SrTl (space group Pm-3m, cubic)
functional: r2SCAN meta-GGA
shear modulus: 18.6 GPa
tensile modulus: 46 GPa

EuIrZn2Sb (space group I4mm, tetragonal)
functional: r2SCAN meta-GGA
shear modulus: 24 GPa
tensile modulus: 64 GPa

LaHf3N5 (space group Cmcm, orthorhombic)
functional: DFT (PBE)
shear modulus: 114.1 GPa
tensile modulus: 287 GPa

NiZnSi (space group F-43m)
functional: r2SCAN meta-GGA
shear modulus: 39 GPa
tensile modulus: 107 GPa

Na2BaCdP2 (space group Pmc2_1, orthorhombic)
functional: r²SCAN+rVV10
shear modulus: 15.8 GPa
tensile modulus: 41.7 GPa

Na2AuBi (space group Cmcm, orthorhombic)
functional: r2SCAN meta-GGA
shear modulus: 13 GPa
tensile modulus: 34 GPa

KF3 (space group Pnma, orthorhombic)
functional: r²SCAN+rVV10
shear modulus: 10 GPa
tensile modulus: 26 GPa

SrGdRu4P4 (space group P4/mmm)
functional: r2SCAN meta-GGA
shear modulus: 72 GPa
tensile modulus: 178 GPa